Computed values

[r2SCAN] Si3N4 in P31c, α-Si3N4-type, uniaxial tension along [2-1-10], other stresses relaxed: initial modulus of elasticity = 369 GPa